DFT results

We ran r2SCAN+U on TlHgFeF6 [P-31c] and found that its average Bader volume per Tl atom is 31.9 Å³, its average Bader volume per Hg atom is 19.6 Å³, its average Bader volume per Fe atom is 7.3 Å³ and its average Bader volume per F atom is 16.3 Å³. When Ba2Mg3F10 [C2/m] is calculated with DFT (r2SCAN), the hole eff. mass (b direction) is 16 m0, the hole effective mass at 12 degrees from the crystallographic c direction is 22 m0 and the effective hole mass along a direction tilted 12° from the normal to the b–c plane is 26 m0. When the Mössbauer signal from 193Ir nuclei in MgIrPtGa [F-43m] is calculated with DFT (r2SCAN), the Ir IS vs. Ir metal is -0.91 mm/s and the Ir quadrupole splitting is 0.00 mm/s. We ran DFT (r2SCAN) on NaCaHCl2 [P4/nmm] and found that its average volume per atom is 19.1 Å^3/atom. We ran DFT (r2SCAN) on Hf3PdAl3Ge2 [P-62m] and found that its plasma frequency is 2.86 eV, its v_F,rms is 3.36 ×10⁵ m/s, its ρλ is 23.7 ×10⁻¹⁶ Ω m², its minimum plasma frequency is 2.16 eV, its Drude plasma energy (maximum over directions) is 3.15 eV and its resistivity scaling figure of merit ρλ for the best axis is 20.0 ×10⁻¹⁶ Ω m². We ran DFT (r2SCAN) on Pd2Be [I4/mmm] and found that its small-sphere absorption in water over the 400–700 nm range is 20 μm²/μm³ and its small-sphere absorption in water over the 700–1350 nm range is 5.3 μm²/μm³. When Ag2PbSbCl8 [P2/m] is calculated with r2SCAN+rVV10, the density of states at the Fermi level with spin-orbit coupling is 0.25 per eV per atom. We ran DFT (r2SCAN) on Rb3PuF6 [C2] and found that its valence-band separation E_v1 − E_v2 within the VBM spin channel is 0.18 eV.